First-principles data

According to r²SCAN+rVV10, bilayer GaSe-type In2SSe, AbbA CbbC stacking, top layer flipped relative to the bottom one so that S faces S, top layer S-In-In-Se from the bottom (stacking listed bottom to top, anions in uppercase) (remark: not checked against measurements) has an energy relative to AbbA BaaB stacking of 5.71 meV per unit cell, an interlayer spacing between the facing atomic planes of 2.952 Å, an interlayer shear mode of rigid layers of 15.1 cm-1 and an interlayer breathing mode of rigid layers of 23.6 cm-1.

According to r²SCAN+rVV10, a bilayer of GaSe-type Ga2SSe (Se-Ga-Ga-S from the bottom) on GaS with its upper layer shifted 5/12 of the cell's long diagonal from AbbA AccA stacking (sites lettered from the bottom, anions in capitals, strained to a common lattice, AbbA BaaB is at 1/3) (remark: not checked against measurements) has an energy relative to AbbA BaaB stacking of 7.21 meV per unit cell, an interlayer spacing between the facing atomic planes of 3.335 Å and an electrostatic potential step (vacuum above minus below) of -210.9 mV.